Computed values

Within r²SCAN, an In atom (neighbours O at 2.00, 2.06, 2.17, 2.18 and 2.24 Å; nearest metal Zn at 3.09 Å; 4.73 Å from the defect) at an O vacancy holding two H (charge +1; as H2; the missing O was bonded to 2 In and 1 Ga; nearest metals In at 2.1 Å, Ga at 2.3 Å, In at 3.0 Å, Ga at 3.7 Å and Ga at 3.8 Å) in amorphous InGaZnO₄ (remark: a learned potential made the glass; it may ionize in a larger cell; this form is never the stable one in HSE06) is found to have a net s spin on the atom (in its PAW sphere) of 0.006 electrons, a net p spin on the atom (in its PAW sphere) of 0.000 electrons and a net d spin on the atom (in its PAW sphere) of 0.000 electrons.